Computed values

Sc3Al2Ge4 in C2/m by r²SCAN -> ħω_p 2.75 eV, rms Fermi velocity ⟨v_F²⟩^(1/2) 4.09 ×10⁵ m/s, product of resistivity and mean free path 28.5 ×10⁻¹⁶ Ω m², minimum plasma energy ħω_p 2.28 eV, largest principal plasma frequency 3.35 eV, resistivity × MFP along the best axis 19.5 ×10⁻¹⁶ Ω m²
NiCuZn2 in Cmmm by r²SCAN -> ħω_p 7.23 eV, rms Fermi velocity ⟨v_F²⟩^(1/2) 7.42 ×10⁵ m/s, product of resistivity and mean free path 7.82 ×10⁻¹⁶ Ω m², minimum plasma energy ħω_p 5.66 eV, largest principal plasma frequency 8.37 eV, resistivity × MFP along the best axis 6.50 ×10⁻¹⁶ Ω m²
MgCu4Zn3 in P4/mmm by r²SCAN -> ħω_p 8.79 eV, rms Fermi velocity ⟨v_F²⟩^(1/2) 12.5 ×10⁵ m/s, product of resistivity and mean free path 8.14 ×10⁻¹⁶ Ω m², minimum plasma energy ħω_p 8.56 eV, largest principal plasma frequency 8.90 eV, resistivity × MFP along the best axis 7.93 ×10⁻¹⁶ Ω m²
Hf3ZnC2 in P63/mmc by r²SCAN -> ħω_p 3.76 eV, rms Fermi velocity ⟨v_F²⟩^(1/2) 5.56 ×10⁵ m/s, product of resistivity and mean free path 19.7 ×10⁻¹⁶ Ω m², minimum plasma energy ħω_p 2.05 eV, largest principal plasma frequency 4.37 eV, resistivity × MFP along the best axis 14.8 ×10⁻¹⁶ Ω m²